Task: estimate the r2SCAN+rVV10 result for trigonal tantalum hemicarbide (01-11) on cubic ZrRu(110).
Answer: ideal work of separation (W_sep) 3.85 J m⁻², minimum distance across the interface d_min 2.18 angstrom and ΔΦ (Ta2C relative to ZrRu) 0.253 eV

Task: estimate the r2SCAN+rVV10 result for tetragonal NbPd3(001) on cubic argon(100) (remark: this method failed a lab check: work of separation).
Answer: ideal work of separation (W_sep) 0.220 J m⁻²

Q: What does r2SCAN+rVV10 give for hexagonal magnesium(10-11) on orthorhombic Fe3Al2Si4(010), lattice match 3?
A: The ideal work of separation (W_sep) is 2.23 J m⁻², the minimum distance across the interface d_min is 2.66 angstrom and the ΔΦ (Mg relative to Fe3Al2Si4) is -0.220 eV.

Q: What does r2SCAN+rVV10 give for orthorhombic platinum monogermanide (001) on cubic cobalt disilicide (110)?
A: The ideal work of separation (W_sep) is 2.32 J m⁻², the minimum distance across the interface d_min is 2.24 angstrom and the ΔΦ (PtGe relative to CoSi2) is -0.280 eV.

Q: What does r2SCAN+rVV10 give for cubic strontium oxide (100) on cubic rubidium hexachlorotellurate (111), lattice match 2?
A: The ideal work of separation (W_sep) is 0.345 J m⁻², the minimum distance across the interface d_min is 3.04 angstrom and the interface dipole Δ is -0.145 eV.

Task: estimate the r2SCAN+rVV10 result for Pm-3n Mo3Ga(100) on Pm-3m AuZn(100).
Answer: ideal work of separation (W_sep) 3.73 J m⁻², minimum distance across the interface d_min 2.55 angstrom and ΔΦ (Mo3Ga relative to AuZn) -0.455 eV

Task: estimate the r2SCAN+rVV10 result for cubic potassium bromide (100) on titanium dioxide (100) (P42/mnm).
Answer: ideal work of separation (W_sep) 0.374 J m⁻², minimum distance across the interface d_min 2.65 angstrom and interface dipole Δ -0.530 eV

Q: What does r2SCAN+rVV10 give for orthorhombic Pd7Se4(100) on hexagonal gallium nitride (11-20) (remark: this method failed a lab check: work of separation)?
A: The ideal work of separation (W_sep) is 1.76 J m⁻².